DFT results

## Ba2PdOsO6 [C2/m]
DFT (r2SCAN) results
O 2p orbital occupancy per atom: 5.0
E_F-referenced center of mass of the occupied O 2p partial DOS: -3.68 eV

## CsTm(SeO₃)Cl₂ [P2₁/c]
DFT (r2SCAN) results
Cs 5p orbital occupancy per atom: 6.0
mean energy of the filled cesium 5p states measured from the valence band edge: -5.78 eV
Tm 5d orbital occupancy per atom: 1.2
mean energy of the filled thulium 5d states measured from the valence band edge: -2.35 eV
Se 4p orbital occupancy per atom: 2.1
mean energy of the filled selenium 4p states measured from the valence band edge: -4.52 eV

## beta-tin(II) diphosphate [P1̄]
DFT (r2SCAN) results
Sn 5s orbital occupancy per atom: 1.7
mean energy of the filled tin 5s states measured from the valence band edge: -3.26 eV
Sn 5p orbital occupancy per atom: 1.0
mean energy of the filled tin 5p states measured from the valence band edge: -3.48 eV
P 3p orbital occupancy per atom: 1.1
mean energy of the filled phosphorus 3p states measured from the valence band edge: -6.26 eV

## Sc3Zr2In3 [Immm]
DFT (r2SCAN) results
Sc 3d orbital occupancy per atom: 1.8
E_F-referenced center of mass of the occupied Sc 3d partial DOS: -1.30 eV
Zr 4d orbital occupancy per atom: 3.1
E_F-referenced center of mass of the occupied Zr 4d partial DOS: -1.21 eV
In 5s orbital occupancy per atom: 1.2
E_F-referenced center of mass of the occupied In 5s partial DOS: -5.84 eV

## In4Ga3Sn [Pc]
DFT (r2SCAN) results
Ga 4p orbital occupancy per atom: 2.0
E_F-referenced center of mass of the occupied Ga 4p partial DOS: -3.60 eV
Sn 5s orbital occupancy per atom: 1.4
E_F-referenced center of mass of the occupied Sn 5s partial DOS: -6.70 eV
Sn 5p orbital occupancy per atom: 2.4
E_F-referenced center of mass of the occupied Sn 5p partial DOS: -3.17 eV

## Y₂CdGe₂ [P4/mbm]
DFT (r2SCAN) results
Y 4d orbital occupancy per atom: 2.2
E_F-referenced center of mass of the occupied Y 4d partial DOS: -2.33 eV
Cd 4d orbital occupancy per atom: 9.9
E_F-referenced center of mass of the occupied Cd 4d partial DOS: -9.22 eV
Ge 4s orbital occupancy per atom: 1.4
E_F-referenced center of mass of the occupied Ge 4s partial DOS: -8.96 eV

## ZrMnAl₅ [P4/mmm]
DFT (r2SCAN) results
Zr 4d orbital occupancy per atom: 3.4
E_F-referenced center of mass of the occupied Zr 4d partial DOS: -2.53 eV
Mn 3d orbital occupancy per atom: 6.1
E_F-referenced center of mass of the occupied Mn 3d partial DOS: -1.85 eV
Al 3p orbital occupancy per atom: 2.1
E_F-referenced center of mass of the occupied Al 3p partial DOS: -3.50 eV

## Ba2PtAu3Ge4 [P-4m2]
DFT (r2SCAN) results
Ge 4s orbital occupancy per atom: 1.7
E_F-referenced center of mass of the occupied Ge 4s partial DOS: -8.46 eV
Ge 4p orbital occupancy per atom: 3.1
E_F-referenced center of mass of the occupied Ge 4p partial DOS: -3.17 eV

## Ta₂Nb₁₀RuAu₃ [Pmmm]
DFT (r2SCAN) results
Au 5d orbital occupancy per atom: 9.4
E_F-referenced center of mass of the occupied Au 5d partial DOS: -5.80 eV

## Al4SnO7 [Pmn21]
DFT (r2SCAN) results
Al 3p orbital occupancy per atom: 0.7
mean energy of the filled aluminum 3p states measured from the valence band edge: -4.12 eV
Sn 5s orbital occupancy per atom: 1.6
mean energy of the filled tin 5s states measured from the valence band edge: -3.40 eV
Sn 5p orbital occupancy per atom: 1.0
mean energy of the filled tin 5p states measured from the valence band edge: -2.65 eV

## VMn₃Ir₁₂ [P4/mmm]
DFT (r2SCAN) results
V 3d orbital occupancy per atom: 3.8
E_F-referenced center of mass of the occupied V 3d partial DOS: -2.63 eV
Mn 3d orbital occupancy per atom: 5.6
E_F-referenced center of mass of the occupied Mn 3d partial DOS: -2.85 eV
Ir 5d orbital occupancy per atom: 7.9
E_F-referenced center of mass of the occupied Ir 5d partial DOS: -3.54 eV

## Si(NH₃)₂F₄·2NH₃ [Cmce]
r2SCAN+rVV10 results
Si 3p orbital occupancy per atom: 0.8
mean energy of the filled silicon 3p states measured from the valence band edge: -5.48 eV
N 2p orbital occupancy per atom: 4.3
mean energy of the filled nitrogen 2p states measured from the valence band edge: -4.24 eV
H 1s orbital occupancy per atom: 0.5
mean energy of the filled hydrogen 1s states measured from the valence band edge: -5.58 eV

## Ag₈InGa₄ [C2/m]
DFT (r2SCAN) results
Ga 4s orbital occupancy per atom: 1.4
E_F-referenced center of mass of the occupied Ga 4s partial DOS: -6.18 eV
Ga 4p orbital occupancy per atom: 2.4
E_F-referenced center of mass of the occupied Ga 4p partial DOS: -3.61 eV

## YGa₅Al [P4/mmm]
DFT (r2SCAN) results
Y 4d orbital occupancy per atom: 2.4
E_F-referenced center of mass of the occupied Y 4d partial DOS: -3.11 eV
Ga 4s orbital occupancy per atom: 1.2
E_F-referenced center of mass of the occupied Ga 4s partial DOS: -6.00 eV
Ga 4p orbital occupancy per atom: 1.9
E_F-referenced center of mass of the occupied Ga 4p partial DOS: -3.58 eV

## Ti₂CrNiIr₂Al₂ [P4̄m2]
DFT (r2SCAN) results
Ir 5d orbital occupancy per atom: 8.0
E_F-referenced center of mass of the occupied Ir 5d partial DOS: -3.87 eV
Al 3p orbital occupancy per atom: 2.5
E_F-referenced center of mass of the occupied Al 3p partial DOS: -4.01 eV

## Lu₂OsPd [P4/mmm]
DFT (r2SCAN) results
Lu 5d orbital occupancy per atom: 2.2
E_F-referenced center of mass of the occupied Lu 5d partial DOS: -2.57 eV
Lu 4f orbital occupancy per atom: 14
E_F-referenced center of mass of the occupied Lu 4f partial DOS: -4.28 eV
Os 5d orbital occupancy per atom: 7.1
E_F-referenced center of mass of the occupied Os 5d partial DOS: -1.99 eV

## Cu₂C₄N₂H₄SI₂ [P1̄]
r2SCAN+rVV10 results
Cu 3d orbital occupancy per atom: 9.8
mean energy of the filled copper 3d states measured from the valence band edge: -1.41 eV
C 2p orbital occupancy per atom: 2.3
mean energy of the filled carbon 2p states measured from the valence band edge: -6.81 eV
N 2p orbital occupancy per atom: 3.1
mean energy of the filled nitrogen 2p states measured from the valence band edge: -6.80 eV

## Ba₃PaO₆ [R3̄]
DFT (r2SCAN) results
O 2p orbital occupancy per atom: 5.0
E_F-referenced center of mass of the occupied O 2p partial DOS: -1.45 eV

## MnNi₂RhN [P4/mmm]
DFT (r2SCAN) results
N 2p orbital occupancy per atom: 4.3
E_F-referenced center of mass of the occupied N 2p partial DOS: -6.30 eV

## Na₂TlCeSe₄ [P2/m]
r2SCAN+rVV10 results
Se 4p orbital occupancy per atom: 4.7
E_F-referenced center of mass of the occupied Se 4p partial DOS: -2.25 eV

## TlBi(SO₄)₂ [R3̄]
DFT (r2SCAN) results
Bi 6p orbital occupancy per atom: 1.1
mean energy of the filled bismuth 6p states measured from the valence band edge: -5.46 eV
S 3p orbital occupancy per atom: 1.2
mean energy of the filled sulfur 3p states measured from the valence band edge: -6.27 eV
O 2p orbital occupancy per atom: 4.9
mean energy of the filled oxygen 2p states measured from the valence band edge: -3.09 eV

## SrSnGe [P3m1]
DFT (r2SCAN) results
Ge 4p orbital occupancy per atom: 3.2
E_F-referenced center of mass of the occupied Ge 4p partial DOS: -3.21 eV

## Eu2MgVO6 [C2/m]
DFT (r2SCAN) results
Eu 5d orbital occupancy per atom: 1.0
E_F-referenced center of mass of the occupied Eu 5d partial DOS: -4.46 eV
Eu 4f orbital occupancy per atom: 6.5
E_F-referenced center of mass of the occupied Eu 4f partial DOS: -0.73 eV
V 3d orbital occupancy per atom: 2.8
E_F-referenced center of mass of the occupied V 3d partial DOS: -5.43 eV

## Ca₂Pd₂Pt [C2/c]
DFT (r2SCAN) results
Pd 4d orbital occupancy per atom: 9.6
E_F-referenced center of mass of the occupied Pd 4d partial DOS: -2.73 eV
Pt 5d orbital occupancy per atom: 9.3
E_F-referenced center of mass of the occupied Pt 5d partial DOS: -2.63 eV

## Zr2CrSi2 [C2/m]
DFT (r2SCAN) results
Zr 4d orbital occupancy per atom: 3.1
E_F-referenced center of mass of the occupied Zr 4d partial DOS: -2.13 eV
Cr 3d orbital occupancy per atom: 5.1
E_F-referenced center of mass of the occupied Cr 3d partial DOS: -2.11 eV
Si 3p orbital occupancy per atom: 3.0
E_F-referenced center of mass of the occupied Si 3p partial DOS: -3.35 eV

## ScZr₂In [P4/mmm]
DFT (r2SCAN) results
Sc 3d orbital occupancy per atom: 1.8
E_F-referenced center of mass of the occupied Sc 3d partial DOS: -1.24 eV
Zr 4d orbital occupancy per atom: 3.2
E_F-referenced center of mass of the occupied Zr 4d partial DOS: -1.28 eV
In 5s orbital occupancy per atom: 1.2
E_F-referenced center of mass of the occupied In 5s partial DOS: -6.15 eV

## Gd₅Y₃O₁₂ [I2₁2₁2₁]
DFT (r2SCAN) results
O 2p orbital occupancy per atom: 4.9
mean energy of the filled oxygen 2p states measured from the valence band edge: -1.52 eV

## Ni₂PdO₄ [Cmmm]
r2SCAN+U results
Ni 3d orbital occupancy per atom: 8.2
mean energy of the filled nickel 3d states measured from the valence band edge: -2.68 eV
Pd 4d orbital occupancy per atom: 7.9
mean energy of the filled palladium 4d states measured from the valence band edge: -3.72 eV
O 2p orbital occupancy per atom: 5.0
mean energy of the filled oxygen 2p states measured from the valence band edge: -3.20 eV

## α-SnO [P4/nmm]
r2SCAN+rVV10 results
Sn 5s orbital occupancy per atom: 1.5
E_F-referenced center of mass of the occupied Sn 5s partial DOS: -5.96 eV
Sn 5p orbital occupancy per atom: 1.3
E_F-referenced center of mass of the occupied Sn 5p partial DOS: -4.59 eV
O 2p orbital occupancy per atom: 5.0
E_F-referenced center of mass of the occupied O 2p partial DOS: -5.29 eV

## BaZnSe₂ [Pmc2₁]
r2SCAN+rVV10 results
Ba 5p orbital occupancy per atom: 6.0
mean energy of the filled barium 5p states measured from the valence band edge: -12.02 eV
Zn 3d orbital occupancy per atom: 10
mean energy of the filled zinc 3d states measured from the valence band edge: -6.41 eV
Se 4p orbital occupancy per atom: 5.3
mean energy of the filled selenium 4p states measured from the valence band edge: -1.54 eV

## CuPt₂Te₄ [Cmmm]
r2SCAN+rVV10 results
Te 5p orbital occupancy per atom: 4.2
E_F-referenced center of mass of the occupied Te 5p partial DOS: -3.78 eV

## FeVO4·H2O [P-1]
r2SCAN+U results
Fe 3d orbital occupancy per atom: 5.6
mean energy of the filled iron 3d states measured from the valence band edge: -5.57 eV
V 3d orbital occupancy per atom: 2.9
mean energy of the filled vanadium 3d states measured from the valence band edge: -3.09 eV
O 2p orbital occupancy per atom: 4.9
mean energy of the filled oxygen 2p states measured from the valence band edge: -2.52 eV